Calculated properties

FePt2Co (No. 47) by rVV10 (remark: doubtful) => magnetocrystalline anisotropy (positive for an easy axis) -0.384 meV/atom, magnetocrystalline anisotropy per volume (positive for an easy axis) -4.359 MJ/m³
CoPt2Cu3 (No. 47), (001) in-plane biaxial strain of +1.5% by PBEsol (remark: doubtful) => magnetocrystalline anisotropy (positive for an easy axis) 0.040 meV/atom
MnPt5Sb (P4/mmm), on the lattice of MnCu5Sb by PBEsol (remark: doubtful) => magnetocrystalline anisotropy (positive for an easy axis) 0.115 meV/atom, magnetocrystalline anisotropy per volume (positive for an easy axis) 1.300 MJ/m³
Mn2CoIn (No. 216), (001) in-plane biaxial strain of +3.6% by GAM (remark: doubtful) => magnetocrystalline anisotropy (positive for an easy axis) 0.091 meV/atom, magnetocrystalline anisotropy per volume (positive for an easy axis) 0.901 MJ/m³, orbital moment of the most magnetic element 0.011 μB, energy relative to the unstrained cell 5.794 meV/atom, mean in-plane stress, positive in tension 2.355 GPa